DFT results

We ran DD-r²SCAN on interstitial F paired with a vacancy on the Si sublattice in 4H-SiC (Si(h) site, total magnetization 1 μ_B (q = 0) and 2 μ_B (q = -1)) (remark: the spin is unsure; may be a broken-symmetry spin state) and found that its (1-/0) CTL above the VBM is 2.08 eV and its (1-/0) CTL below the CBM is 1.42 eV.

We ran rev-vdW-DF2 on MoCl4(a) → MoCl3(a) + Cl(a) on Si-terminated t-MoSi2(112) predosed to a coverage of 5.6 I atoms/nm² (supercell area of 1.24 nm²) (remark: the barrier may be too high, as the path starts above the reactants' lowest state; the saddle has no imaginary mode on a rigid slab; the surface itself rearranges; the layer rearranges into a higher form than its reference, and a lower one may exist; the search may have missed a lower arrangement of the layer) and found that its Mo-Cl bond length in the transition state (breaking bond) is 2.68 Å, its net Bader charge of the adsorbate at the transition state is -1.62 e and its ΔZPE‡ (forward) is 0.00 eV.

When an Ag substitutional on Hf in monoclinic HfO2 (charge -2, spin 1/2, about C1 symmetry, nucleus: Hf with 7 O at 1.99 to 2.27 Å, 3.7 Å from the atom with the most spin) is calculated with r²SCAN on HSE06 geometries, the Voronoi spin population of the atom is 0.004 electrons.

We ran HSE06 on r²SCAN geometries on an O atom (neighbours Ga at 1.91 Å (which has 4 O), In at 2.25 Å (5 O), In at 2.26 Å (5 O), In at 2.53 Å (6 O); 3.18 Å from the defect) at an O vacancy (charge +2; the missing O was bonded to 2 In and 2 Ga; nearest metals Ga at 2.3 Å, In at 2.3 Å, Ga at 2.4 Å, In at 2.6 Å and Ga at 3.4 Å) in indium gallium oxide (amorphous, 3 In per 1 Ga) (remark: such values missed their lab check; a learned potential made the glass; includes a lasting rearrangement of the glass) and found that its ¹⁷O C_Q is 2.93 MHz and its η (EFG) is 0.87.

We ran r²SCAN+rVV10 on the reaction Zr-O + CH3OH → Zr-OCH3 + H-O of one molecule with one Zr-O bond in amorphous ZrO2 (at one 2.13 Å bond picked as typical, with the attacked Zr bonded to 6 O, and the leaving O to 3 Zr at angles of 110° and 143° to the bond) (remark: a learned potential made the glass) and found that its calculated zone-centre energy gap of the cell prior to the molecule's arrival is 4.16 eV.

When a single Al adatom on graphene under 3% of biaxial tension is calculated with transition-state theory on PBEsol with r²SCAN+rVV10's prefactor (remark: the same calculation in r2SCAN+rVV10 missed its lab check on barriers; only a scale, as the barrier is under 3 kT), the surface-diffusion hop rate per path, lowest-barrier direction, 400 °C is 1.7e+11 s⁻¹.

We ran HSE on polar orthorhombic (Pca21) HfO2 with Mg on 6.25% of the cation sites and Nb on 12.5% of the cation sites (stress-free, one quasi-random Hf26Nb4Mg2O64 cell, single domain, axis 1 the long one and 3 along the polarization as counted from fluorite) (remark: not checked against measurements) and found that its piezoelectric tensor element e33 is -1.48 C m⁻², its piezoelectric tensor element e31 is -2.86 C m⁻², its piezoelectric tensor element e32 is -1.73 C m⁻², its piezoelectric tensor element e15 is -0.43 C m⁻² and its piezoelectric tensor element e24 is 0.55 C m⁻².

We ran r²SCAN+rVV10 on an upper-layer-shifted ZrSSe/PtSe2 bilayer, 1/6 of the long diagonal from AbC CbA, with ZrSSe on top ordered Se-Zr-S from the bottom (bottom-up stacking notation with anions in capitals, lattice-matched by strain, the AbC AcB registry lies at 1/3) (remark: not checked against measurements) and found that its total energy minus that of the AbC AcB-stacked structure is 43.64 meV per unit cell, its distance from the top atomic plane of the lower layer to the bottom atomic plane of the upper layer is 3.488 Å and its electrostatic potential step Δφ across the slab (vacuum above minus below) is -23.7 mV.

When cyclo[CH(O)CH2CH2CHCHCH2CH2CH]* + O* → cyclo[CCH(O)CH2CH2CHCHCH2CH2]* + OH* on Rh(100) is calculated with harmonic transition-state theory on optB88-vdW//rev-vdW-DF2 (remark: the same calculation in rev-vdW-DF2 missed its lab check on barriers), the base-10 logarithm of the per-site forward rate constant in s⁻¹ at 200 °C and unit coverages is 5.0, the base-10 logarithm of the per-site forward rate constant in s⁻¹ at 300 °C and unit coverages is 6.4, the base-10 logarithm of the per-site forward rate constant in s⁻¹ at 400 °C and unit coverages is 7.4 and the common logarithm of the rate constant of the back reaction in s⁻¹ per site, at 300 °C and unit coverages is 0.6.

When BCl3 adsorbed on bare GaP(110) (coverage 0.80 per nm², intact) is calculated with RPBE-D3//r²SCAN+rVV10 (remark: the same calculation in r2SCAN+rVV10 missed its lab check), the ΔE_ads (negative means binding) is -1.19 eV.

When the gas-phase protolysis RuO(OH)F3 + H2O → RuO(OH)2F2 + HF is calculated with ωB97M-V//ωB97X-D3(BJ) (remark: this method missed its lab check on activation energies), the ΔH‡ (298 K, singlet path, vs. separated reactants) is 7.5 kJ mol⁻¹.

We ran ωB97M-V without VV10//ωB97X-D3(BJ) on gaseous Al(OH)(Me-amd)2 (name: bis(N,N'-dimethylacetamidinato)(hydroxo)aluminium) and found that its electric dipole moment is 3.79 D.

When an unsupported w-ZnO(0001) film (P6_3mc, 7 cation layers) (2×2 supercell, 2 × (OH⁻ on the +P face, H⁺ on the −P face), 1 Be_Zn per 36 Å² cell in the outermost +P cation layer) is calculated with r²SCAN on r²SCAN+rVV10 geometries (remark: not checked against measurements; sensitive to the arrangement of H), the E_vac offset change vs. undoped film (P+ face minus P− face) is 0.99 eV.

We ran HSE06-D3(BJ)//r²SCAN+rVV10 on the reaction Zn(C2H5)2(g) → ZnC2H5* + C2H5* (dissociative adsorption; ZnC2H5 goes to the P atom and C2H5 to the In atom) at two bonded surface atoms (bare In and bare P) on clean InP(110) slab (cell area 1.47 nm²) (remark: not checked against measurements) and found that its adsorption energy prior to reaction (negative values indicate binding) is -1.16 eV and its reaction energy relative to the separated reactants is -1.67 eV.

When a Zn atom (bonded to 5 O at 1.95 to 2.46 Å) in indium zinc oxide (amorphous, 1 In per 2 Zn) (defect-free quenched configuration #7) is calculated with LAK on r²SCAN geometries (remark: such values missed their lab check; a learned potential made the glass), the ⁶⁷Zn quadrupolar coupling constant C_Q is 16.2 MHz.

When an Ir substitutional on Nb in ferroelectric LiNbO3 (R3c) is calculated with r²SCAN (remark: the spin is unsure), the number of unpaired electrons per defect of charge +4 is 0.0, the number of unpaired electrons per defect of charge +3 is 1, the number of unpaired electrons per defect of charge +2 is 2, the number of unpaired electrons per defect of charge +1 is 3, the number of unpaired electrons per defect of charge 0 is 2 and the number of unpaired electrons per defect of charge -1 is 1.